Computed values

According to r2SCAN+rVV10, the YSiTe3(0001) surface (space group P-31m, #162) has a surface formation energy of 0.1 J m-2.